Computed values

Cu3BSe4 (I-42m, #121) by DFT (r2SCAN) => minimum over directions of the phonon-limited resistivity ρ at room temperature (r2SCAN, with SOC correction if any) 27.35 μΩ·cm
alpha-ThSi2-type LaSi2 (I4_1/amd, #141) by DFT (r2SCAN) => minimum over directions of the phonon-limited resistivity ρ at room temperature (r2SCAN, with SOC correction if any) 22.04 μΩ·cm
Sc6SeS5 (C2/m, #12) by DFT (r2SCAN) => minimum over directions of the phonon-limited resistivity ρ at room temperature (r2SCAN, with SOC correction if any) 37.55 μΩ·cm
RhPd (R-3m, #166) by DFT (r2SCAN) => minimum over directions of the phonon-limited resistivity ρ at room temperature (r2SCAN, with SOC correction if any) 10.99 μΩ·cm
La8Ge5Se (I-4, #82) by DFT (r2SCAN) => minimum over directions of the phonon-limited resistivity ρ at room temperature (r2SCAN, with SOC correction if any) 305.01 μΩ·cm
In3Se4 (R-3m) by DFT (r2SCAN) => minimum over directions of the phonon-limited resistivity ρ at room temperature (r2SCAN, with SOC correction if any) 70.63 μΩ·cm
V2GeC (P6_3/mmc, #194) by DFT (r2SCAN) => minimum over directions of the phonon-limited resistivity ρ at room temperature (r2SCAN, with SOC correction if any) 28.09 μΩ·cm
Sr2CuGa7 (P-4m2, #115) by DFT (r2SCAN) => minimum over directions of the phonon-limited resistivity ρ at room temperature (r2SCAN, with SOC correction if any) 25.18 μΩ·cm